Computed values

Task: estimate the r2SCAN+rVV10 result for the reaction Y-O-H* + TiCl4 → Y-O-TiCl3* + HCl (next cycle's ligand exchange; following O-H* + YCp3 → O-Y(C5H5)2* + CpH and then O-Y(C5H5)2* + H2O → O-Y(C5H5)(OH)* + CpH and then O-Y(C5H5)(OH)* + H2O → O-Y(OH)2* + CpH; the grafted Y is bonded to three O and one OH of the surface) on α-cristobalite SiO₂(101) with a single-silanol surface concentration of 4.9 × 10¹⁴ cm⁻² (1.63 nm² cell) (remark: not checked against measurements; a surface group had already gained or lost an atom, unlike in the equation; the starting fragment isn't quite the equation's).
Answer: adsorption energy before reaction (negative if bound) -2.04 eV, reaction energy (from the separated reactants to the separated products) -1.01 eV, reaction energy (from the separated reactants to the separated products, at the best site found) -1.17 eV, reaction energy (from the separated reactants to the adsorbed products, before desorption) -1.43 eV and desorption energy of the gaseous product 0.42 eV